Simulation summary

InGaZnO4 (amorphous), O atom (bonded to 2 In and 1 Zn at 1.99 to 2.08 Å), pristine structure from quench run 5
functional: LAK on r2SCAN geometries
remark: such values missed their lab check; a learned potential made the glass
quadrupole coupling C_Q of ¹⁷O: 2.78 MHz